Computed values

| Formula | Space group | System | Theory | Result |
|---|---|---|---|---|
| ZrBeYN3 | Cmcm | spin polarisation off | r²SCAN | enthalpy of formation -1.6 eV atom⁻¹ |
| antiperovskite Co3SnC | Pm-3m | - | PBEsol | bulk modulus 239 GPa |
| Rb3SmSb2 | Ibam | no spin | r2SCAN+rVV10 | ρ_calc 3.91 g/cm3 |
| Ti2Ru2Si | P21/m | - | r²SCAN | total magnetic moment per atom 0.0 Bohr magnetons per atom |